Calculated properties

[RPBE//rev-vdW-DF2] CH2* → CH* + H* on Ru(10-11): activation barrier from the adsorbed reactant = 0.17 eV
[optB88-vdW//rev-vdW-DF2] SiHCl* → SiH* + Cl* on Mo(110) (remark: the same calculation in rev-vdW-DF2 missed its lab check; the barrier may be far too high, as the path may not begin at the reactant's lowest pose): activation barrier from the adsorbed reactant = 0.35 eV